| Crystal | Case | Theory | Remark | Result |
|---|---|---|---|---|
| the aqueous cleavage of the Si-P bond of SiH2(OH)-PH2 (a cluster model of phosphorus-doped silicon) by HF | 3 further explicit waters, etchant at 1 mol/L, associative path | DLPNO-CCSD(T)/CBS//B3LYP-D4 plus ωB97M-V/SMD solvation | this method missed its lab check | Gibbs free energy barrier at 25 °C (largest rise from the reactants or any preceding minimum) 67.8 kJ/mol; decadic logarithm of the Eyring–Polanyi rate per bond in s⁻¹ at 25 °C with etchant at 1 mol dm⁻³ 0.9 |
| the aqueous cleavage of the Al-O bond of [Al(OH)3-OSi(OH)3]⁻ (a cluster model of a silicate of Al) by HF with H3O⁺ | 3 further explicit waters, etchant at 1 mol/L, its parts already together, a path on which the metal first binds the new group | LC-ωPBE-D3(BJ)/SMD//B3LYP-D4 | this method missed its lab check; the metal has fewer neighbors than in many solids, so may react far more easily than its film; the metal may hold too few waters; ωB97M-V's barriers on metals are below measured ones; forms with a further bridge, which can be much lower, were left out | Gibbs free energy barrier at 25 °C (largest rise from the reactants or any preceding minimum) 46.0 kJ/mol; lg(k/s⁻¹) per bond from Eyring theory at 25 °C and c(preassociated etchant) = 1 mol/L 4.7 |